formula, symmetry, system, functional, remark, result
TaSn3Se8, C2/m, -, r2SCAN+rVV10, doubtful: it includes the strain energy of another functional's geometry, ΔEf -0.54 eV/atom
trigonal ScGe2SbTe5, P3m1, "neutral V_Te center (next to 3 Ge and 3 Sc), 36-atom cell", r2SCAN+rVV10, -, computed maximum bandgap in the neighbourhood of the Fermi energy 0.492 eV; computed energy of the lowest unoccupied state relative to the highest occupied state 0.492 eV
FeB-type TiSi(100) surface, Pnma, 12.9 Å film, PET-MAD-S 1.6 (machine-learned potential), -, surface energy per unit area 2.66 J/m2
hexagonal NbWMo2Se8, P-6m2, "S_Se center (site 4 of 4), 1 in 24", r2SCAN+D3(BJ), -, DOS within ~0.4 eV of EF 0.221 states/eV per atom